DFT results

Calculations on a (11-20)-oriented surface of rhombohedral MgLaSc2Pd4 (R-3m) (t_film = 6.8 Å) with r²SCAN+D3(BJ)-ATM yield a work function φ of 3.5 eV.
Calculations on a neutral tellurium-on-molybdenum antisite defect (Te_{Mo}) (3-fold site) in orthorhombic Mo3VS4Te4 (Imm2) (supercell of 24 atoms) with rVV10 yield an average outward displacement of the defect's nearest neighbors of 0.220 Å and a maximum host-atom displacement Δr_max of 0.449 Å.
With HSE06+D3, we obtain for rhombohedral MoSSe (R3m) a theoretical smallest valence-to-conduction band gap at the same k-point of 2.161 eV and a hole effective mass (harmonic mean over directions) of 0.865 m_e.
Calculations on a (110)-oriented surface of tetragonal PtNi2CuAl4 (P4mm) (t_film = 4.1 Å) with HSE yield a density of electronic states g(E) within roughly 0.2 eV on either side of the Fermi level of 0.255 states/eV per atom.
Calculations on Fe substituting for Mn in MnRu2Sb (Fm-3m) (1 in 8) with LDA (VWN) yield a density of electronic states g(E) within roughly 0.4 eV on either side of the Fermi level of 0.646 states/eV per atom, a spin polarization near the Fermi level of 57.78 %, a net spin magnetic moment per cell of 32.87 μB and a largest atomic spin magnetic moment of 3.487 μB.
With GGA-PBEsol, we obtain for a (100)-oriented surface of tetragonal Na2TlPS4 (I-42m) (t_film = 10.6 Å) a valence band maximum below the vacuum level of 5.5 eV.
Calculations on a (10-10)-oriented surface of hexagonal ZrRhAs (P-62m) (t_film = 5.7 Å) with r²SCAN (remark: doubtful: the cells may differ in a second way, such as a distortion that only some of them made, so their differences needn't come from the stated change) yield a surface energy of 2.0 J/m^2.
With HSE, we obtain for AlGa3O4 (C2) a volume of 13 Å3/atom.
With HSE, we obtain for the (110) surface of Fe4ZnGa (C2/m) (7.0 Å film) a density of electronic states g(E) within roughly 0.2 eV on either side of the Fermi level of 0.342 states/eV per atom, a spin polarization near the Fermi level of -14.30 % and a largest atomic spin magnetic moment of 3.059 μB.
With r²SCAN, we obtain for Nb substituting for Al in tau-MnAl (P4/mmm) (12.5% Nb) a cell parameter a of 3.051 Å, a c of 3.070 Å, an average distance from the dopant site to its 12 nearest neighbors of 2.788 Å and a relative change in volume per atom of 6.720 %.
With GFN1-xTB (tight binding), we obtain for B substituting for S in NbS (P3m1) (1 in 18) (remark: doubtful: it relaxed to a cell whose proportions differ from the given one's by over 8%) a density of electronic states g(E) within roughly 0.4 eV on either side of the Fermi level of 1.493 states/eV per atom.
With WC, we obtain for Pb substituting for Sn in Sr5Pd2Sn (Fmmm) (1 in 4) a density of electronic states g(E) within roughly 0.4 eV on either side of the Fermi level of 0.531 states/eV per atom.